DFT results

r2SCAN+rVV10 gives K6CoS4 (space group P63mc, no. 186) (300 K) a phonon frequency at which cumulative κ_lat reaches 50% of the total of 36 cm⁻¹ and a phonon frequency at which cumulative κ_lat reaches 90% of the total of 88 cm⁻¹.
r2SCAN+rVV10 predicts that In2SnS (space group I-42d, no. 122) (600 K) has a phonon frequency at which cumulative κ_lat reaches 50% of the total of 27 cm⁻¹ and a phonon frequency at which cumulative κ_lat reaches 90% of the total of 87 cm⁻¹.
DFT-r2SCAN predicts that PbHfO3 (space group Pbam, no. 55) (300 K) has a phonon frequency at which cumulative κ_lat reaches 50% of the total of 110 cm⁻¹ and a phonon frequency at which cumulative κ_lat reaches 90% of the total of 318 cm⁻¹.
r2SCAN+U predicts that Mg4MnO5 (space group C2/m, no. 12) (600 K) has a phonon frequency at which cumulative κ_lat reaches 50% of the total of 114 cm⁻¹ and a phonon frequency at which cumulative κ_lat reaches 90% of the total of 367 cm⁻¹.
r2SCAN+rVV10 gives CuGeS3 (space group P21/m, no. 11) (300 K) a phonon frequency at which cumulative κ_lat reaches 50% of the total of 66 cm⁻¹ and a phonon frequency at which cumulative κ_lat reaches 90% of the total of 130 cm⁻¹.
DFT-r2SCAN predicts that scheelite SrWO4 (space group I41/a, no. 88) (300 K) has a phonon frequency at which cumulative κ_lat reaches 50% of the total of 48 cm⁻¹ and a phonon frequency at which cumulative κ_lat reaches 90% of the total of 214 cm⁻¹.
DFT-r2SCAN gives Mg2ZnSb2 (space group P3m1, no. 156) (300 K) a phonon frequency at which cumulative κ_lat reaches 50% of the total of 46 cm⁻¹ and a phonon frequency at which cumulative κ_lat reaches 90% of the total of 86 cm⁻¹.
r2SCAN+rVV10 gives InGa4Sb5 (space group R3m) (at 600 K) a phonon frequency at which cumulative κ_lat reaches 50% of the total of 38 cm⁻¹ and a phonon frequency at which cumulative κ_lat reaches 90% of the total of 97 cm⁻¹.
r2SCAN+rVV10 predicts that IrTe6I3 (space group R-3c, no. 167) (300 K) has a phonon frequency at which cumulative κ_lat reaches 50% of the total of 34 cm⁻¹ and a phonon frequency at which cumulative κ_lat reaches 90% of the total of 96 cm⁻¹.
r2SCAN+U gives CaCoFeF6 (space group P42nm, no. 102) (300 K) a phonon frequency at which cumulative κ_lat reaches 50% of the total of 65 cm⁻¹ and a phonon frequency at which cumulative κ_lat reaches 90% of the total of 212 cm⁻¹.
DFT-r2SCAN gives Cu2CdSiSe2S2 (space group Fmm2, no. 42) (300 K) a phonon frequency at which cumulative κ_lat reaches 50% of the total of 29 cm⁻¹ and a phonon frequency at which cumulative κ_lat reaches 90% of the total of 63 cm⁻¹.
DFT-r2SCAN predicts that CaMg4S5 (space group C2/m, no. 12) (300 K) has a phonon frequency at which cumulative κ_lat reaches 50% of the total of 105 cm⁻¹ and a phonon frequency at which cumulative κ_lat reaches 90% of the total of 239 cm⁻¹.
r2SCAN+rVV10 gives LaCuSe2 (space group P2/m, no. 10) (300 K) a phonon frequency at which cumulative κ_lat reaches 50% of the total of 30 cm⁻¹ and a phonon frequency at which cumulative κ_lat reaches 90% of the total of 69 cm⁻¹.
r2SCAN+U gives MnCrGeO6 (space group P42nm, no. 102) (600 K) a phonon frequency at which cumulative κ_lat reaches 50% of the total of 114 cm⁻¹ and a phonon frequency at which cumulative κ_lat reaches 90% of the total of 287 cm⁻¹.
r2SCAN+rVV10 predicts that SeS (space group P1) (at 300 K) has a phonon frequency at which cumulative κ_lat reaches 50% of the total of 34 cm⁻¹ and a phonon frequency at which cumulative κ_lat reaches 90% of the total of 103 cm⁻¹.
DFT-r2SCAN predicts that PbTa4O11 (space group R32, no. 155) (300 K) has a phonon frequency at which cumulative κ_lat reaches 50% of the total of 73 cm⁻¹ and a phonon frequency at which cumulative κ_lat reaches 90% of the total of 257 cm⁻¹.
DFT-r2SCAN predicts that RbBS3 (space group P21/c, no. 14) (300 K) has a phonon frequency at which cumulative κ_lat reaches 50% of the total of 63 cm⁻¹ and a phonon frequency at which cumulative κ_lat reaches 90% of the total of 258 cm⁻¹.
DFT-r2SCAN gives YScO3 (space group Ibca) (at 600 K) a phonon frequency at which cumulative κ_lat reaches 50% of the total of 68 cm⁻¹ and a phonon frequency at which cumulative κ_lat reaches 90% of the total of 163 cm⁻¹.
DFT-r2SCAN gives LaPtAlO6 (space group P312, no. 149) (300 K) a phonon frequency at which cumulative κ_lat reaches 50% of the total of 61 cm⁻¹ and a phonon frequency at which cumulative κ_lat reaches 90% of the total of 173 cm⁻¹.
DFT-r2SCAN gives Al2(HPO3)3 (space group P63/m) (at 300 K) a phonon frequency at which cumulative κ_lat reaches 50% of the total of 63 cm⁻¹ and a phonon frequency at which cumulative κ_lat reaches 90% of the total of 175 cm⁻¹.
r2SCAN+U gives Ni2FeAsO6 (space group R3, no. 146) (600 K) a phonon frequency at which cumulative κ_lat reaches 50% of the total of 87 cm⁻¹ and a phonon frequency at which cumulative κ_lat reaches 90% of the total of 197 cm⁻¹.
DFT-r2SCAN predicts that Na2Ba2B10O17(OH)2 (space group C2, no. 5) (600 K) has a phonon frequency at which cumulative κ_lat reaches 50% of the total of 67 cm⁻¹ and a phonon frequency at which cumulative κ_lat reaches 90% of the total of 553 cm⁻¹.
DFT-r2SCAN predicts that Rh2O3(II)-type Ga2O3 (300 K) has a phonon frequency at which cumulative κ_lat reaches 50% of the total of 89 cm⁻¹ and a phonon frequency at which cumulative κ_lat reaches 90% of the total of 242 cm⁻¹.
DFT-r2SCAN predicts that LaScS3 (space group Pnma, no. 62) (300 K) has a phonon frequency at which cumulative κ_lat reaches 50% of the total of 60 cm⁻¹ and a phonon frequency at which cumulative κ_lat reaches 90% of the total of 240 cm⁻¹.